Simulation summary

K3CrO8 in I-42m, Ba incorporated on the K sublattice (Ba_K) (12-fold site), substituted fraction x = 1/6 by DFT-PBEsol -> net spin moment of the cell 3 μB, largest spin moment on one atom 1.358 μB
Ru3PtAl4 in R-3m by MGGAC -> density of states within about 0.4 eV of the Fermi level 0.296 states/eV per atom
(100) LiAg3Cl4 surface in I-42m, d_slab = 8.7 Å by WC -> calculated band gap 2.31 eV
Mg2ZnHgSi4As8 in Pm by DFT-PBEsol -> bulk modulus 59 GPa
delta-AuSn in P63/mmc, Ir incorporated on the Sn sublattice (Ir_Sn), substituted fraction x = 1/16 by r2SCAN+rVV10 -> density of states within about 0.4 eV of the Fermi level 0.381 states/eV per atom
Ca4CuAg3Te4F4 in I-42m by PET-MAD-S 1.6+D3(BJ) (machine-learned potential) -> shear modulus (Hill average) 21.89 GPa, Young's modulus (Hill average) 58.62 GPa, highest zone-centre vibration of the computed cell 299.4 cm⁻¹, energy of mixing from CaCuTeF and CaAgTeF in the P4/nmm structure 14.52 meV/atom, Poisson's ratio (Hill average) 0.339, longitudinal speed of sound in a polycrystal 3.915 km/s
(001) Rb2VSe5 surface in C2, d_slab = 9.8 Å by DFT (r2SCAN) (remark: not the ground state) -> electron affinity 4.01 eV
AuCuIn2Sn4 in P3m1, neutral Cu-on-Sn antisite (next to 3 Au and 3 In), 32-atom cell, from the pure elements by hybrid DFT (HSE06) (remark: doubtful: it includes the strain energy of another functional's geometry) -> defect formation energy 0.20 eV